VMoSi [P-62m] was studied in r2SCAN meta-GGA, where its quadrupole coupling size (Mo) equals 3.44 MHz and its highest NQR line (Mo) equals 1.03 MHz.
Within r2SCAN meta-GGA, Ba2MgAu3Zn4 [P-4m2] is found to have a quadrupole coupling size (Mg) of 3.53 MHz and a highest NQR line (Mg) of 1.06 MHz.
VMoGaC [P-6m2] was studied in r2SCAN meta-GGA, where its quadrupole coupling size (Mo) equals 1.06 MHz, its highest NQR line (Mo) equals 0.317 MHz and its field gradient Vzz (C) equals -0.01 ×10²¹ V/m².
Within r²SCAN+rVV10, CaLa2InO [No. 123] is found to have a quadrupole coupling size (La) of 41.1 MHz, a highest NQR line (La) of 8.77 MHz, a field gradient Vzz (In) of -2.58 ×10²¹ V/m², a field gradient's asymmetry (In) of 0.00, a quadrupole coupling size (In) of 48.2 MHz and a highest NQR line (In) of 8.03 MHz.
Within r2SCAN meta-GGA, HfZnAl [No. 187] is found to have a quadrupole coupling size (Zn) of 9.62 MHz, a highest NQR line (Zn) of 2.89 MHz, a field gradient Vzz (Al) of 1.65 ×10²¹ V/m², a field gradient's asymmetry (Al) of 0.00, a quadrupole coupling size (Al) of 5.86 MHz and a highest NQR line (Al) of 1.76 MHz.
C20H36Cl2CuN12O8 [No. 2] was studied in r²SCAN+rVV10, where its quadrupole coupling size (Cl) equals 1.00 MHz and its highest NQR line (Cl) equals 0.543 MHz.
N2H4·H2O [P3121] was studied in r²SCAN+rVV10, where its quadrupole coupling size (N) equals 5.05 MHz and its highest NQR line (N) equals 4.83 MHz.
Within r2SCAN meta-GGA, EuPdSn [Pnma] is found to have a quadrupole coupling size (Pd) of 125 MHz, a highest NQR line (Pd) of 37.1 MHz, a field gradient Vzz (Sn) of 9.91 ×10²¹ V/m² and a field gradient's asymmetry (Sn) of 0.67.